Q: What does DFT-HSE06 give for an O vacancy near the interface of monoclinic HfO2(001) on amorphous SiO2 (5.9 Å into the monoclinic HfO2 from interface 2, at a site bonded to 3 Hf) (remark: one site in one model; this method missed its lab check)?
A: The vertical level above valence band of monoclinic HfO2 (charge -1 to -2) is 6.21 eV, the relaxation energy after the vertical transition (charge -1 to -2) is 0.65 eV, the vertical level above valence band of monoclinic HfO2 (charge -2 to -1) is 4.81 eV, the relaxation energy after the vertical transition (charge -2 to -1) is 0.76 eV and the mass-weighted displacement ΔQ between the charge states (-1/-2) is 2.7 amu^½ Å.